Within PBEsol on r²SCAN+rVV10 geometries, a free-standing (110) film of 4 cation layers cut from non-polar orthorhombic (Pbcn) ZrO2 (indexed on a 5.0 × 5.6 × 5.2 Å cell, with 2 H2O taken up on each face per 39 Å² cell) (remark: not checked against measurements; the Pbcn crystal isn't quite a minimum; it may have no barrier to the lower form; sensitive to the arrangement of H; only metastable) is found to have a magnitude of the difference between its faces' vacuum levels of 0.00 eV.
a polar o-phase (Pca21) HfO<sub>2</sub> (100) film with 6 layers of metal ions and vacuum on both sides (P ∥ c, 2 HCl(ads) per face, 25 Å² cell) was studied in HSE06 on r²SCAN+rVV10 geometries (remark: not checked against measurements; sensitive to the arrangement of H), where its magnitude of the difference between its faces' vacuum levels equals 0.00 eV and its change in ionisation energy from the bare film (from the bulk band edge, mean of both faces) equals 0.78 eV.